3C-SiC (F-43m), Cu-for-Si substitution, uncharged, 3 unpaired e⁻ by r2SCAN + T-matrix (remark: not checked against measurements; leaves out scattering by the defect's spin or reorientation) -> frequency of resonant phonon scattering 5.2 THz